{"compound": "rubidium indium tin fluoride RbInSnF6", "space_group": "P312", "method": "DFT (r2SCAN)", "In–F nearest-neighbor distance [angstrom]": 2.09, "Sn–F nearest-neighbor distance [angstrom]": 2.39, "Rb–F nearest-neighbor distance [angstrom]": 2.85}
{"compound": "potassium thallium neodymium bromide KTl2NdBr6", "space_group": "R3", "method": "r2SCAN+rVV10", "Nd–Br nearest-neighbor distance [angstrom]": 2.88, "K–Br nearest-neighbor distance [angstrom]": 3.15, "Tl–Br nearest-neighbor distance [angstrom]": 3.27}
{"compound": "Sr6GaAl2", "space_group": "Immm", "method": "DFT (r2SCAN)", "first-neighbor distance r(Al–Al) [angstrom]": 2.59, "Sr–Al nearest-neighbor distance [angstrom]": 3.35, "Sr–Ga nearest-neighbor distance [angstrom]": 3.47}
{"compound": "actinium gold silicide AcAu3Si", "space_group": "I4mm", "method": "DFT (r2SCAN)", "Au–Si nearest-neighbor distance [angstrom]": 2.41, "Ac–Au nearest-neighbor distance [angstrom]": 3.37}
{"compound": "cadmium scandium plutonium oxide CdScPuO6", "space_group": "P-31c", "method": "DFT (r2SCAN)", "Pu–O nearest-neighbor distance [angstrom]": 2.00, "Sc–O nearest-neighbor distance [angstrom]": 2.11, "Cd–O nearest-neighbor distance [angstrom]": 2.34}
{"compound": "Sr2OSe", "space_group": "P21/c", "method": "r2SCAN+rVV10", "Sr–O nearest-neighbor distance [angstrom]": 2.42, "Sr–Se nearest-neighbor distance [angstrom]": 3.11}
{"compound": "calcium silver molybdenum chloride CaAgMoCl6", "space_group": "P-31c", "method": "r2SCAN+U+rVV10", "Mo–Cl nearest-neighbor distance [angstrom]": 2.48, "Ca–Cl nearest-neighbor distance [angstrom]": 2.71, "Ag–Cl nearest-neighbor distance [angstrom]": 2.74}
{"compound": "Pu3Cl7F", "space_group": "Cm", "method": "r2SCAN+rVV10", "Pu–F nearest-neighbor distance [angstrom]": 2.42, "Pu–Cl nearest-neighbor distance [angstrom]": 2.73}
{"compound": "francium lithium cadmium selenide FrLiCdSe2", "space_group": "I-4m2", "method": "r2SCAN+rVV10", "Cd–Se nearest-neighbor distance [angstrom]": 2.66, "Li–Se nearest-neighbor distance [angstrom]": 2.66, "Fr–Se nearest-neighbor distance [angstrom]": 3.81}
{"compound": "La-Zn-In compound La12Zn5In", "space_group": "Immm", "method": "DFT (r2SCAN)", "first-neighbor distance r(Zn–Zn) [angstrom]": 2.59, "La–Zn nearest-neighbor distance [angstrom]": 3.02, "La–In nearest-neighbor distance [angstrom]": 3.41}
{"compound": "Li-Ba-Pd-Bi compound LiBa2Pd4Bi3", "space_group": "P-4m2", "method": "r2SCAN+rVV10", "Li–Pd nearest-neighbor distance [angstrom]": 2.73, "Pd–Bi nearest-neighbor distance [angstrom]": 2.73, "Ba–Pd nearest-neighbor distance [angstrom]": 3.61}
{"compound": "C10H16CdN6NiO2", "space_group": "C2/c", "method": "r2SCAN+rVV10", "N–H nearest-neighbor distance [angstrom]": 1.02, "C–H nearest-neighbor distance [angstrom]": 1.09, "C–N nearest-neighbor distance [angstrom]": 1.16, "C–O nearest-neighbor distance [angstrom]": 1.41, "Ni–C nearest-neighbor distance [angstrom]": 1.83, "Cd–N nearest-neighbor distance [angstrom]": 2.33}
{"compound": "iron vanadium oxide FeV3O8", "space_group": "C2", "method": "r2SCAN+U", "V–O nearest-neighbor distance [angstrom]": 1.70, "Fe–O nearest-neighbor distance [angstrom]": 1.86}
{"compound": "potassium tin telluride K3SnTe3", "space_group": "P21/c", "method": "r2SCAN+rVV10", "Sn–Te nearest-neighbor distance [angstrom]": 2.74, "K–Te nearest-neighbor distance [angstrom]": 3.43}
{"compound": "strontium titanium fluoride SrTi2F11", "space_group": "P-1", "method": "DFT (r2SCAN)", "Ti–F nearest-neighbor distance [angstrom]": 1.77, "first-neighbor distance r(F–F) [angstrom]": 1.94, "Sr–F nearest-neighbor distance [angstrom]": 2.48}
{"compound": "PaAsSe", "space_group": "I4/mmm", "method": "DFT (r2SCAN)", "first-neighbor distance r(As–As) [angstrom]": 2.87, "Pa–As nearest-neighbor distance [angstrom]": 2.94, "Pa–Se nearest-neighbor distance [angstrom]": 3.01}
{"compound": "Cr4GaC2As", "space_group": "P-6m2", "method": "DFT (r2SCAN)", "Cr–C nearest-neighbor distance [angstrom]": 2.02, "Cr–As nearest-neighbor distance [angstrom]": 2.54, "Cr–Ga nearest-neighbor distance [angstrom]": 2.71}
{"compound": "La3NpO4Cl4", "space_group": "P4mm", "method": "r2SCAN+U", "La–O nearest-neighbor distance [angstrom]": 2.38, "Np–O nearest-neighbor distance [angstrom]": 2.38, "Np–Cl nearest-neighbor distance [angstrom]": 3.10, "La–Cl nearest-neighbor distance [angstrom]": 3.16}
{"compound": "ZnInGaBr4", "space_group": "P21/m", "method": "r2SCAN+rVV10", "Zn–Br nearest-neighbor distance [angstrom]": 2.40, "Ga–Br nearest-neighbor distance [angstrom]": 3.02, "In–Br nearest-neighbor distance [angstrom]": 3.27}
{"compound": "vanadium nickel arsenide VNi7As2", "space_group": "I4/mmm", "method": "DFT (r2SCAN)", "Ni–As nearest-neighbor distance [angstrom]": 2.35, "first-neighbor distance r(Ni–Ni) [angstrom]": 2.49, "V–Ni nearest-neighbor distance [angstrom]": 2.49}
{"compound": "cesium rubidium neptunium chloride CsRb2NpCl6", "space_group": "P21/c", "method": "r2SCAN+U", "Np–Cl nearest-neighbor distance [angstrom]": 2.75, "Rb–Cl nearest-neighbor distance [angstrom]": 3.28, "Cs–Cl nearest-neighbor distance [angstrom]": 3.34}
{"compound": "barium bismuth magnesium selenide Ba2BiMgSe5", "space_group": "Cmc21", "method": "r2SCAN+rVV10", "Mg–Se nearest-neighbor distance [angstrom]": 2.51, "Bi–Se nearest-neighbor distance [angstrom]": 2.78, "Ba–Se nearest-neighbor distance [angstrom]": 3.20}
{"compound": "Sr2Pt5Ag5", "space_group": "Pmmm", "method": "DFT (r2SCAN)", "first-neighbor distance r(Pt–Pt) [angstrom]": 2.72, "Pt–Ag nearest-neighbor distance [angstrom]": 2.75, "first-neighbor distance r(Ag–Ag) [angstrom]": 2.79, "Sr–Ag nearest-neighbor distance [angstrom]": 3.14}
{"compound": "Y-Bi compound YBi5", "space_group": "Cmmm", "method": "r2SCAN+rVV10", "first-neighbor distance r(Bi–Bi) [angstrom]": 3.30, "Y–Bi nearest-neighbor distance [angstrom]": 3.30}
{"compound": "Fe-Ni-Zn compound FeNi14Zn", "space_group": "Amm2", "method": "DFT (r2SCAN)", "first-neighbor distance r(Ni–Ni) [angstrom]": 2.46, "Fe–Ni nearest-neighbor distance [angstrom]": 2.47, "Ni–Zn nearest-neighbor distance [angstrom]": 2.47}
{"compound": "Sc-Rh-Ir compound Sc2RhIr", "space_group": "P4/mmm", "method": "DFT (r2SCAN)", "Sc–Ir nearest-neighbor distance [angstrom]": 2.78, "Sc–Rh nearest-neighbor distance [angstrom]": 2.78}
{"compound": "Fe3CoP2", "space_group": "Pmc21", "method": "DFT (r2SCAN)", "Fe–P nearest-neighbor distance [angstrom]": 2.11, "Co–P nearest-neighbor distance [angstrom]": 2.30}
{"compound": "CePS", "space_group": "Pnma", "method": "DFT (r2SCAN)", "first-neighbor distance r(P–P) [angstrom]": 2.23, "Ce–S nearest-neighbor distance [angstrom]": 2.85}
{"compound": "monoclinic InSe", "space_group": "C2/m", "method": "r2SCAN+rVV10", "In–Se nearest-neighbor distance [angstrom]": 2.68}
{"compound": "barium silver nitride Ba4Ag2N", "space_group": "P21/m", "method": "DFT (r2SCAN)", "Ba–N nearest-neighbor distance [angstrom]": 2.46, "Ba–Ag nearest-neighbor distance [angstrom]": 3.40}
{"compound": "Zr-Pd-Pt-Sn compound Zr2PdPtSn2", "space_group": "Pm", "method": "DFT (r2SCAN)", "Pd–Sn nearest-neighbor distance [angstrom]": 2.74, "Pt–Sn nearest-neighbor distance [angstrom]": 2.75, "Zr–Pd nearest-neighbor distance [angstrom]": 2.75, "Zr–Pt nearest-neighbor distance [angstrom]": 2.75}
{"compound": "gallium antimonide GaSb", "space_group": "R-3m", "method": "r2SCAN+rVV10", "first-neighbor distance r(Ga–Ga) [angstrom]": 2.45, "Ga–Sb nearest-neighbor distance [angstrom]": 2.65}